At the r²SCAN level, monoclinic Ag<sub>4</sub>HgSi<sub>2</sub>S<sub>7</sub> (Cc) shows a total (electronic + ionic) dielectric constant of 12.7.
At the r²SCAN level, monoclinic KPrPdO<sub>3</sub> (C2/m) (temp. 300 K) shows an upper cut-off frequency enclosing 50% of the integrated spectral thermal conductivity κ(ω) for 100 nm grains of 70 cm⁻¹ and an upper cut-off frequency enclosing 90% of the integrated spectral thermal conductivity κ(ω) for 100 nm grains of 287 cm⁻¹.
At the r2SCAN+SOC level, valence-band holes in monoclinic SiSe<sub>2</sub> (P2<sub>1</sub>/c) shows a S at carrier concentration 1e+18 cm⁻³ and T = 600 K of 774 uV/K, a S at carrier concentration 1e+19 cm⁻³ and T = 600 K of 575 uV/K, a S at carrier concentration 1e+20 cm⁻³ and T = 600 K of 377 uV/K and a S at carrier concentration 1e+21 cm⁻³ and T = 600 K of 179 uV/K.
At the r2SCAN+rVV10 level, monoclinic MnSbSe<sub>4</sub> (P2/m) (temp. 300 K) (remark: metallic, and in good metals electrons carry most of the heat; the lattice part leaves out scattering by electrons, so may be too high) shows a lattice thermal conductivity along the a axis of 1.2 W/mK, a κ<sub>L</sub> along b of 9.6 W/mK and a c-axis lattice thermal conductivity of 8.2 W/mK.
At the r²SCAN level, cubic Ba<sub>3</sub>Zn<sub>5</sub>In<sub>2</sub>O<sub>11</sub> (F-43m) shows an averaged Ba self-IFC of 91 N/m, an averaged Zn self-IFC of 192 N/m, an averaged In self-IFC of 256 N/m and an averaged O self-IFC of 165 N/m.
At the r²SCAN level, hexagonal BaAg<sub>2</sub> (P6/mmm) shows a vibrational free energy at 50 K of 12 meV per atom, a vibrational free energy at 100 K of 3 meV per atom, a vibrational free energy at 200 K of -33 meV per atom, a vibrational free energy at 298 K of -80 meV per atom, a vibrational free energy at 600 K of -271 meV per atom and a vibrational free energy at 1000 K of -583 meV per atom.
According to r2SCAN+U, monoclinic SrNi<sub>2</sub>O<sub>4</sub> (P2<sub>1</sub>/m) (temp. 300 K) has a force from third-order IFCs as % of that from second-order IFCs at classical thermal displacements of 15, a four-phonon percentage of the total scattering rate of heat-carrying phonons of 5 and a wave-like tunneling share of κ<sub>L</sub> in percent of 9.
At the r²SCAN level, orthorhombic BaTeF<sub>6</sub> (Fdd2) (remark: signs depend on the cell's orientation) shows an ionic contribution to the electro-optic coefficient r<sub>33</sub> of 2.32 pm/V, an ionic contribution to the electro-optic coefficient r<sub>42</sub> of 1.49 pm/V, an ionic contribution to the electro-optic coefficient r<sub>23</sub> of 0.35 pm/V, an ionic contribution to the electro-optic coefficient r<sub>51</sub> of 0.45 pm/V and an ionic contribution to the electro-optic coefficient r<sub>13</sub> of 0.11 pm/V.